Calculated properties

r²SCAN+rVV10 shifted to the HSE06 gap predicts that Rb2Li2CeS4 in C2/m has a refractive index at long wavelengths of 2.15, an electronic permittivity of 4.60, a refractive index at 589 nm of 2.32, a birefringence at long wavelengths of 0.139, a birefringence at 589 nm of 0.223 and an onset of direct absorption at 1 per μm of 2.60 eV.
r2SCAN gives Sc3Au3Sb4 in I-43d a bulk over shear modulus of 2.57, a longitudinal sound speed of 3.90 km/s, a transverse sound speed of 1.97 km/s, a mean sound speed of 2.21 km/s, a Debye temperature of 234 K and a minimum lattice thermal conductivity of 0.55 W/(m K).
r2SCAN gives ScNiB4 in I4/mmm a plasma frequency of 2.73 eV, a rms Fermi velocity of 3.17 ×10⁵ m/s, a resistivity times mean free path of 22.7 ×10⁻¹⁶ Ω m², a lowest plasma frequency of 2.67 eV, a highest plasma frequency of 2.83 eV and a resistivity times mean free path along best axis of 20.9 ×10⁻¹⁶ Ω m².
r²SCAN+U predicts that ZnNiFe4O8 in R3m has a hole mass (in the ab plane) of 7.1 m_e and a hole mass (along c) of 1.9 m_e.
r²SCAN+rVV10 gives Y2Au2Bi in P4/mbm an electrons per atom (filled shells, Y 4d) of 2.1, a band centre from the Fermi level (filled shells, Y 4d) of -2.74 eV, an electrons per atom (filled shells, Au 5d) of 9.6, a band centre from the Fermi level (filled shells, Au 5d) of -5.26 eV, an electrons per atom (filled shells, Bi 6s) of 1.8 and a band centre from the Fermi level (filled shells, Bi 6s) of -11.21 eV.
r²SCAN shifted to the HSE06 gap predicts that K2Li2PuS4 in C2/m has a theoretical onset above band gap of 0.02 eV, an onset of direct absorption at 10 per μm of 2.81 eV, a direct absorption at 589 nm of 1.4 per μm and an efficiency of an ideal solar cell 0.5 μm thick by direct absorption of 18.5 %.
r²SCAN+U+rVV10 predicts that NaCdVCl6 in P-31c has a mean electron effective mass of 11.00 electron masses.
r²SCAN+rVV10 predicts that Cs3RbTl2I6 in C2/m has a nearest neighbours (Tl–I) of 3.54 Å, a nearest neighbours (Rb–I) of 3.62 Å and a nearest neighbours (Cs–I) of 3.76 Å.